{"formula": "HoAlO3", "sg": "Pnma", "xc": "HSE06 hybrid DFT", "remark": "4f levels left out", "calculated minimum direct band gap [eV]": 7.69}
{"formula": "thallium strontium oxide (Tl₂Sr₃O₆)", "sg": "Pbam", "xc": "HSE06 hybrid DFT", "calculated minimum direct band gap [eV]": 1.83}
{"formula": "cadmium indium tin arsenide (CdIn₂SnAs₄)", "sg": "I-42m", "xc": "HSEsol", "calculated minimum direct band gap [eV]": 0.33, "calculated SOC-corrected band gap [eV]": 0.23, "density ρ [g cm⁻³]": 5.73, "decomposition energy (negative if stable) [meV per atom]": 1}
{"formula": "pyrochlore Lu₂V₂O₇", "sg": "Fd-3m", "xc": "r2SCANh", "calculated minimum direct band gap [eV]": 1.56, "density ρ [g cm⁻³]": 7.77, "decomposition energy (negative if stable) [meV per atom]": 39}
{"formula": "cesium yttrium zinc selenide (CsYZnSe₃)", "sg": "Cmcm", "xc": "HSE06 hybrid DFT", "calculated minimum direct band gap [eV]": 3.12, "measured": "band gap 2.29 eV (orthorhombic, single crystal, (001) face)"}
{"formula": "K2SnSe3", "sg": "P21/c", "xc": "HSE06 hybrid DFT", "calculated minimum direct band gap [eV]": 2.58, "calculated SOC-corrected band gap [eV]": 2.52, "density ρ [g cm⁻³]": 3.27, "decomposition energy (negative if stable) [meV per atom]": -18, "measured": "K2SnSe3 (triclinic, P-1): density 3.53 g/cm³ (single crystal, calculated from X-ray cell)"}
{"formula": "indium chromium oxide (In₃CrO₆)", "sg": "R-3", "xc": "r2SCAN+U+rVV10", "calculated minimum direct band gap [eV]": 1.81, "calculated SOC-corrected band gap [eV]": 1.80}
{"formula": "RbK3(SeO3)2", "sg": "P-3", "xc": "HSE06 hybrid DFT", "calculated minimum direct band gap [eV]": 5.91}
{"formula": "Hg₈Cd₇WTe₈S₈", "sg": "P1", "xc": "HSE06 hybrid DFT", "calculated minimum direct band gap [eV]": 0.73}
{"formula": "CsAuI₂Br", "sg": "I4/mmm", "xc": "HSE06 hybrid DFT", "calculated minimum direct band gap [eV]": 0.79}
{"formula": "barium strontium tungsten oxide (Ba₂SrWO₆)", "sg": "C2/m", "xc": "HSE06 hybrid DFT", "calculated minimum direct band gap [eV]": 4.45}
{"formula": "KZn(CO₃)F", "sg": "P-6c2", "xc": "HSE06 hybrid DFT", "calculated minimum direct band gap [eV]": 6.33}
{"formula": "Mg₂TeO₅", "sg": "C2/c", "xc": "r2SCAN meta-GGA", "calculated minimum direct band gap [eV]": 3.46}
{"formula": "ordered BeTe₀.₅Se₀.₅", "sg": "P-4m2", "xc": "HSE06 hybrid DFT", "calculated minimum direct band gap [eV]": 2.60, "calculated SOC-corrected band gap [eV]": 2.33}
{"formula": "AgCdInS3", "sg": "Cm", "xc": "HSE06+D3", "calculated minimum direct band gap [eV]": 1.32, "calculated SOC-corrected band gap [eV]": 1.32, "density ρ [g cm⁻³]": 4.97, "decomposition energy (negative if stable) [meV per atom]": 16}
{"formula": "cesium copper vanadium selenide (CsCu₂VSe₄)", "sg": "Ama2", "xc": "HSE06 hybrid DFT", "calculated minimum direct band gap [eV]": 1.97}